{"formula": "trigonal LaSnSbO6", "sg": "P312, trigonal", "xc": "r²SCAN", "rigidity modulus [GPa]": 58, "Young's modulus of elasticity [GPa]": 153}
{"formula": "Sn2P2S6", "sg": "P21/c", "xc": "r²SCAN+rVV10", "rigidity modulus [GPa]": 15, "Young's modulus of elasticity [GPa]": 39}
{"formula": "trigonal Na7Cd2", "sg": "P-3m1, trigonal", "xc": "r²SCAN+rVV10", "rigidity modulus [GPa]": 4, "Young's modulus of elasticity [GPa]": 10}
{"formula": "BaMg2Sn2", "sg": "P4/nmm", "xc": "r²SCAN", "rigidity modulus [GPa]": 28, "Young's modulus of elasticity [GPa]": 69}
{"formula": "Y3InO6", "sg": "Pnnm", "xc": "r²SCAN", "rigidity modulus [GPa]": 70, "Young's modulus of elasticity [GPa]": 185}
{"formula": "orthorhombic Ba3Zn4", "sg": "Immm, orthorhombic", "xc": "r²SCAN", "rigidity modulus [GPa]": 6, "Young's modulus of elasticity [GPa]": 15}
{"formula": "orthorhombic Sr2ZnSbP", "sg": "Cmc21, orthorhombic", "xc": "r²SCAN+rVV10", "rigidity modulus [GPa]": 29, "Young's modulus of elasticity [GPa]": 72}
{"formula": "orthorhombic Y2Rh3In5", "sg": "Cmc21, orthorhombic", "xc": "r²SCAN+rVV10", "rigidity modulus [GPa]": 28, "Young's modulus of elasticity [GPa]": 78}